We ran HSE06 on NaH2N (P21/m) and found that its calculated band gap is 3.5 eV.
When CuMg2AlTe4 (I-42m) is calculated with DD-RSH-CAM, the calculated band gap is 2.9 eV.
We ran LDA on cubic calcium zirconate (Pm-3m, no. 221) and found that its calculated band gap is 3.2 eV.
When Ba2Ir (P63mc) is calculated with PBEsol, the calculated band gap is 0.0 eV.